Compound	Space group	Case	Functional	Remark	Result	lab value
SrCu2As2	P-3m1, No. 164	biaxial ε∥ = +1.2%, (0001) plane	CHGNet 0.3.0 (machine-learned potential)	-	volume 21.2 Å3/atom	-
In2PAs	F-43m, No. 216	-	r²SCAN	-	conduction-band effective mass 0.04 m0	-
PbMgSeTe	R3m, No. 160	-	LDA	-	second-order elastic constant C13 26.85 GPa; second-order elastic constant C33 84.50 GPa; second-order elastic constant C44 6.35 GPa	-
niobium monocarbide	P63mc, No. 186	-	LAK	-	calculated VBM–CBM gap 0.00 eV	NbC (phase not stated): band gap 0 eV (a metal, no gap)
wurtzite indium(III) antimonide	-	-	PBEsol	-	B0 44 GPa	InSb (zincblende, F-43m): bulk modulus 46 GPa
alpha-cesium lead tribromide	-	ε_[110] = +2%, uniaxial	GW (G0W0@PBE)	-	calculated Eg^dir 2.376 eV	-
HfWO5	Pmn21, No. 31	at a pressure of 4 GPa	HSE06@PBE	-	calculated VBM–CBM gap 2.50 eV	-
KCaCO3F	P-6m2, No. 187	-3.6% biaxial (0001) strain at constant perpendicular cell length	PBEsol	-	E_strained − E_unstrained 20.12 meV/atom; average of the two in-plane principal stresses (tension taken as positive) -6.501 GPa	-
CoNiSi2	Pmn21, No. 31	-	LDA	doubtful: it includes the strain energy of another functional's geometry	enthalpy of formation -0.65 eV/atom	-
In2VCS	P-6m2, No. 187	-	r²SCAN	doubtful: it includes the strain energy of another functional's geometry	enthalpy of formation 0.09 eV/atom	-
monoclinic GaAlO3	C2/m	+0.75% biaxial strain in the (001) plane	PBEsol	-	volume 10.2 Å3/atom	-
Bi2IrAlO6	P4/mmm, No. 123	-	vdW-DF-cx	-	enthalpy of formation -1.54 eV/atom	-
CoPtPdNi	Cmmm, No. 65	ε_[001] = +1%, uniaxial	WC	-	average DOS within approximately ±0.2 eV of the Fermi level 1.241 states/eV per atom; spin polarisation in the vicinity of the Fermi level -63.41 %; maximum local spin moment 1.928 μ_B	-
W2MoO6	P3m1, No. 156	-	r²SCAN+rVV10	-	conduction-band effective mass 0.63 m0	-
GaAlN2	R3m, No. 160	biaxial ε∥ = +2%, (0001) plane	LDA	-	volume 11.0 Å3/atom	-
B2 lithium auride	-	strained +3% in shear between [001] and [110]	PBE	doubtful	mean Fermi velocity ⟨vF⟩ 8.853 10⁵ m/s	-